| Formula | Space group | Functional | Lowest ω_opt(Γ) (< 0 if imaginary) [cm-1] |
|---|---|---|---|
| rhombohedral PbSnSSe | R3m | GGA-PBEsol | 41.86 |
| rhombohedral yttrium tantalum carbide YTaC₂ | R3̄m | r²SCAN | 127.6 |
| orthorhombic sodium cobalt fluoride NaCoF₄ | Cmmm | PBEsol+U | 38.25 |
| tetragonal Fe-Co-Ni compound Fe₂CoNi₂ | I4/mmm | MACE-MPA-0 (machine-learned potential) | 105.6 |
| Sb4S3Te3 | C2/m | GGA-PBE | -26.18 |
| tetragonal Tl₂ZnGeSe₄ | I4̄2m | PET-OMAD-S (machine-learned potential) | 21.41 |
| trigonal nickel zinc indium antimonide NiZnInSb | P3m1 | GGA-PBE | 109.0 |
| monoclinic HfZrS₃Se | Pm | PBE+D3(BJ) | 64.96 |